Calculated properties

DFT (PBEsol) predicts that ZrHfO4 (P-4m2) has an atomic volume of 11.0 A^3/atom. SevenNet-0+D3(BJ) (machine-learned potential) gives Ti2N2ClBr (Pmm2, orthorhombic) an incompressibility of 44 GPa.